Simulation summary

H/Ge(001)-(2×1), reaction Si3H8(g) + H* → Si2H5* + SiH4(g) (exchange with a surface group; the molecule's Si atom gives one of its own H atoms to the leaving group, and takes the surface's) at a surface Ge atom, slab model with a 2.56 nm² lateral cell
functional: HSE06-D3(BJ)//r²SCAN+rVV10
remark: not checked against measurements
activation barrier relative to the adsorbed state: 1.85 eV
ΔETS with reactants at infinite separation as reference: 1.16 eV
activation energy of the reverse reaction starting from the adsorbed products: 2.10 eV
maximum uphill energy along the full pathway through desorption, from any state to any later one: 1.85 eV

α-cristobalite SiO₂(101) surface with a single-silanol density of 4.9 nm⁻², reaction O-H* + O-ZrCl3* → (O)2ZrCl2* + HCl (later ligand exchange; following O-H* + ZrCl4 → O-ZrCl3* + HCl; the grafted Zr is bonded to one O and one OH of the surface), slab model with a 1.63 nm² lateral cell
functional: ωB97M-V//r²SCAN+rVV10
remark: r2SCAN+rVV10 missed its lab check on barriers
reaction barrier: 0.79 eV
activation energy of the reverse reaction starting from the adsorbed products: 0.26 eV
maximum uphill energy along the full pathway through desorption, from any state to any later one: 0.79 eV

OH/H-terminated Si₀.₅Ge₀.₅(100) (OH on Si and H on Ge in each dimer, alternating sides of the row), etch step (*GeH)(*Si)2Si(OH) + H2O(g) + H2O(g) → (*GeH)(*Si)Si(OH)2 + *SiH + H2O(g) (H2O breaking the Si-Si back bond, with a second H2O as the proton's relay), initial coordination shell of Si: O at 1.66 Å, two Si at 2.35 and 2.36 Å, Ge at 2.47 Å, rupture of the 2.36 Å bond, supercell area 1.22 nm²
functional: rev-vdW-DF2//r²SCAN+rVV10
remark: r2SCAN+rVV10 missed its lab check on barriers; one random arrangement of the alloy
activation barrier relative to the adsorbed reactants: 1.76 eV
saddle-point energy relative to the separated-reactant asymptote: 0.48 eV
reverse barrier height measured from the adsorbed product state: 1.63 eV

2×1-reconstructed Si(100) surface with each dimer atom capped by a single hydrogen atom, reaction Si-H* + Zr(NMe2)4 → Si-NMe2* + ZrH(NMe2)3 (ligand's swap with surface hydrogen), simulation box cross-sectional area: 1.18 nm2
functional: RPBE//r²SCAN+rVV10
remark: not checked against measurements
ΔE‡, largest minimum-to-saddle rise: 1.35 eV
saddle-point energy relative to the reactant asymptote: 1.83 eV
reverse barrier, largest rise from a minimum to a saddle: 0.22 eV
maximum rise in energy from any state to a later one on the full reaction and desorption profile: 1.83 eV

non-crystalline Ta₂O₅, reaction Ta-O + CH3OH → Ta-OCH3 + H-O of one molecule with one Ta-O bond, single typical site: bond length 2.11 Å, Ta under attack with 6 O neighbors, departing O with 3 Ta neighbors and angles to the bond of 104° and 127°
functional: PBE0-D3(BJ) on r²SCAN+rVV10 geometries
remark: barely checked against measurements; a learned potential made the glass; other bonds change too; probably about 0.2 eV too low, to judge by coupled cluster on molecules; the search is unsure in glasses with a metal; the attacked bond doesn't fully break
transition-state energy above the molecule's lowest state beside the bond: 0.76 eV

β-Si₃N₄(0001), surface coverage 6.0 NH₂ nm⁻² and 6.0 NH nm⁻², reaction N-H* + VOCl3 → N-VOCl2* + HCl (first ligand exchange), slab model with a 1.50 nm² lateral cell
functional: rev-vdW-DF2//r²SCAN+rVV10
remark: r2SCAN+rVV10 missed its lab check on barriers
activation barrier relative to the adsorbed state: 0.47 eV
ΔETS with reactants at infinite separation as reference: -0.39 eV
activation energy of the reverse reaction starting from the adsorbed products: 0.34 eV
maximum uphill energy along the full pathway through desorption, from any state to any later one: 0.51 eV

hydroxylated α-Al₂O₃(0001) slab carrying 15.3 bridging OH groups per square nanometre, reaction O-AlMe(OiPr)* + N2O → O-Al(OMe)(OiPr)* + N2 (oxidant's insertion; following O-H* + AlMe2(OiPr) → O-AlMe(OiPr)* + CH4; the grafted Al is bonded to one O and one OH of the surface), simulation box cross-sectional area: 1.37 nm2
functional: rev-vdW-DF2//r²SCAN+rVV10
remark: not checked against measurements
energy barrier relative to the adsorbed reactants: 1.32 eV
saddle-point energy relative to the reactant asymptote: 0.98 eV
Ea,rev (from adsorbed products): 4.21 eV
maximum rise in energy from any state to a later one on the full reaction and desorption profile: 1.32 eV

ZnF2(110), ligand transfer F* + AlCl2(CH3) → Cl* + AlFCl(CH3), which hands Cl to a top Zn atom (originally bonded to 5 F), 1.65 nm² cell
functional: r²SCAN+rVV10
remark: this method missed its lab check on barriers; no saddle was found
activation barrier relative to the adsorbed state: 2.28 eV

otherwise H-covered 2×1 surface of 3C-SiC(001), reaction H(g) + CH3* → CH2* + H2(g) (abstraction by a radical) at a surface Si atom, neighbouring Si atom carrying H, lateral cell area 1.52 nm²
functional: RPBE//r²SCAN+rVV10
remark: r2SCAN+rVV10 missed its lab check on barriers; a lower path may exist; the surface has already gained unpaired spins
activation barrier relative to the adsorbed state: 0.77 eV

HfF₄(100), ligand transfer F* + Al(C2H5)3 → C2H5* + AlF(C2H5)2, which hands C2H5 to a top Hf atom (originally bonded to 6 F), periodic surface cell, 1.52 nm² in area
functional: ωB97M-V//r²SCAN+rVV10
remark: r2SCAN+rVV10 missed its lab check on barriers; a higher saddle may lie on the way
activation barrier relative to the adsorbed state: 0.20 eV
saddle-point energy relative to the separated reactants: -1.55 eV
reverse barrier from an intermediate: 0.49 eV
effective activation energy Ea,eff (largest uphill climb from any state to a later one, desorption included): 2.13 eV

hydroxylated rutile SnO₂(110) with 4.7 terminal and 4.7 bridging OH groups per nm², reaction O-ZnMe* + H2O → O-Zn(OH)* + CH4 (co-reactant's ligand exchange; following O-H* + ZnMe2 → O-ZnMe* + CH4; the grafted Zn is bonded to one O and one OH of the surface), slab model with a 1.29 nm² lateral cell
functional: rev-vdW-DF2//r²SCAN+rVV10
remark: r2SCAN+rVV10 missed its lab check on barriers; sensitive to the slab's thickness
activation barrier relative to the adsorbed state: 1.12 eV
ΔETS with reactants at infinite separation as reference: 0.41 eV